First-principles data

Sc₇La (space group P6̄m2)
functional: r2SCAN meta-GGA
volume per atom: 26 Å³/atom

ReNa₂I₆ (space group R3̄), sheet, 2 layers
functional: rev-vdW-DF2
mean NN distance: 2.840 Å
distance between the outermost atomic planes: 9.747 Å
avg. interlayer spacing: 6.480 Å